compound & space group & system & theory & remark & result \\
\hline
α-quartz SiO2 & P3221 & P on Si's site next to S on O's site, charge 0, spin 1/2, about C1 symmetry, nucleus: O with 1 P at 1.59 Å and 1 Si at 1.64 Å, 1.59 Å from the atom with the most spin & HSE06 & this charge is never the stable one & ¹⁷O HFC principal value Aii (lowest in magnitude) -6.97 MHz; intermediate-magnitude principal value of the ¹⁷O hyperfine tensor -8.40 MHz; ¹⁷O principal hyperfine coupling constant (largest in magnitude) -16.4 MHz; core-polarisation term of the isotropic ¹⁷O HFCC 1.19 MHz \\
a single Au adatom at an A step (with a square microfacet) of Rh(111) & - & - & transition-state theory on PBEsol & the same calculation in r2SCAN+rVV10 missed its lab check on barriers & rate constant k(25 °C) per path for hops along the step's lower edge 83000 s⁻¹; rate constant k(100 °C) per path for hops along the step's lower edge 2.7e+06 s⁻¹; rate constant k(250 °C) per path for hops along the step's lower edge 1.4e+08 s⁻¹; rate constant k(400 °C) per path for hops along the step's lower edge 1.2e+09 s⁻¹ \\
the gas-phase protolysis MoOF4 + H2O2 → MoO(OOH)F3 + HF & - & - & ωB97X-D3(BJ) & - & entropy of reaction at 298 K and 1 bar -13.3 J/(mol K); ZPE contribution to the enthalpy of reaction -5.1 kJ mol⁻¹ \\
reaction MoOCl₄(g) + 2 Al(CH₃)₃(g) → Mo(s) + 2 Al(CH₃)Cl₂(g) + CO(g) + 3 CH₄(g) & - & - & rev-vdW-DF2 & this method missed its lab check, putting depositions too far uphill & electronic energy change of the reaction, ΔE -3.54 eV; Gibbs free energy of reaction at 200 °C and 1 bar partial pressure of each gas -5.22 eV; Gibbs free energy of reaction at 300 °C and 1 bar partial pressure of each gas -5.56 eV; Gibbs free energy of reaction at 400 °C and 1 bar partial pressure of each gas -5.89 eV \\
chlorine-passivated Ge(100)-2×1 surface with a single Cl on every dimer atom & - & surface Ge atom (bonded to Cl and 2 Ge, and to O of the adsorbate; 1.7 Å below the adsorbate-free surface's top heavy atom) beside reacted RuO4 (inserted into a surface bond), adsorbed at an areal density of 0.78/nm² & r2SCAN ΔSCF on r2SCAN+rVV10 geometries & its lab check passed, but had no case like this; a 3p hole stands in for the 3d one; other products may be lower & Ge 3d5/2 core ionization energy (relative to the vacuum level of the surface with no adsorbate, calibrated using one experimental peak) 36.38 eV; EB(Ge 3d5/2) − EB(substrate Ge 3d5/2) 1.14 eV; Ge 3d5/2 XPS shift due to initial-state effects, measured from the substrate's own peak 0.75 eV; screening component of the substrate-referenced germanium 3d5/2 binding-energy shift 0.39 eV \\
Hf₀.₅Zr₀.₅O₂ (polar orthorhombic, No. 29) doped with La and P on 3.12% and 3.12% of the cation sites respectively & - & zero pressure, one Hf₁₅Zr₁₅LaPO₆₄ SQS & r2SCAN & not checked against measurements & lattice parameter a 5.291 angstrom; cell parameter b 5.066 angstrom; lattice constant c 5.116 angstrom \\
substitutional hydrogen on an oxygen site, H_O, in amorphous indium gallium zinc oxide (In:Ga:Zn = 4:1:1) & - & averaged over sites & r2SCAN + transition-state theory & a learned potential made the glass; not checked against measurements; in r2SCAN it would probably ionise first at some sites & log10 hopping rate [s⁻¹], metal-bound H to OH, lowest-Ea hop, charge state +1, 100 °C -1.1 \\
the transition state of the gas-phase abstraction CoCl2 + SiCl3 → CoCl + SiCl4 & - & triplet path & ωB97X-D3(BJ) & - & imaginary frequency ν‡ (absolute value) 49 cm⁻¹; Co–Si distance for the extra bond between the two reactants 2.33 angstrom; order of the additional cobalt-silicon bond between the two reacting species from Mayer analysis 0.67; Σq_Hirshfeld (atoms of reactant 1) -0.11 e; net spin population on the first reactant fragment 2.20 \\